When the gas-phase ionizing electron–WCl5(NiPr2) collision yielding WCl5 + NiPr2⁺ + 2e (fragment ion rearranged) is calculated with r2SCAN-D4//ωB97X-D3(BJ) (remark: not checked against measurements), the thermodynamic threshold energy at 0 K is 6.66 eV. We ran B2GP-PLYP-D3(BJ)//ωB97X-D3(BJ) on the gas-phase dissociative ionization e⁻ + SnF(hmds) → Sn(hmds) + F⁺ + 2 e⁻ (hmds: bis(trimethylsilyl)amido) (remark: not checked against measurements) and found that its thermodynamic threshold energy at 0 K is 22.60 eV.